DFT results

Calculations on the etch step (*Ge)(*Si)(*SiH)GeH + HCl(g) → (*Ge)(*Si)GeHCl + *SiH2 (HCl breaking the Ge-Si dimer bond) on Si0.5Ge0.5(100)-(2×1), with one H on each dimer atom (at the Ge that starts bonded to H at 1.54, Si at 2.40, Si at 2.46 and Ge at 2.44 Å, whose 2.46 Å bond breaks, 1.22 nm² cell) with r2SCAN+rVV10 (remark: its k-points omit Γ, so the gap may be too wide; one random arrangement of the alloy) yield a position of the slab's highest filled level prior to reaction, with the vacuum level set to zero of -5.06 eV and an E$_{LUMO}$ − E$_{vac}$ of the slab before reaction of -3.38 eV.
Calculations on SiH$_2$I$_2$* → SiHI$_2$* + H* over Ni-terminated δ-phase Ni$_2$Si(100) (setting b < a < c) carrying 22.9 Ni atoms nm⁻² (surface cell area 1.05 nm²) with optB88-vdW//rev-vdW-DF2 (remark: the same calculation in rev-vdW-DF2 missed its lab check on clean surfaces' barriers; an adsorbed state may be short-lived; the saddle is mainly another motion than the bond's breaking; further bonds break past the saddle) yield a reverse activation barrier from the separately adsorbed products of 1.70 eV.
With r2SCAN+rVV10, we obtain for one Ca atom on free-standing monolayer 1H-MoTe2 with O in place of one Te of the upper face (where it lands from below) (remark: this method missed its lab check) a height above the mid-plane of the sheet of -3.71 angstrom.
Calculations on gaseous WOCl4(py) (name: tetrachlorooxo(pyridine)tungsten) with r2SCAN-D4//ωB97X-D3(BJ) (remark: not checked against measurements) yield a vertical ionization energy of 9.57 eV, an AIE of 9.18 eV, an electron affinity at the fixed neutral geometry of 2.67 eV, an adiabatic electron affinity of 2.94 eV and an anion vertical detachment energy of 3.10 eV.